Computed values

Calculations on SbCl5 in P63/mmc with the Bethe-Salpeter equation for an X-ray absorption spectrum (on r²SCAN's bands) (remark: at one of Cl's 2 sites) yield a BSE absorption cross-section at the first Cl K-edge peak of 0.23 Mb. With perturbation theory (r²SCAN), we obtain for GeSi₇O₁₆ in Immm, orthorhombic an ε_inf specified in the AMSET settings of 3.3.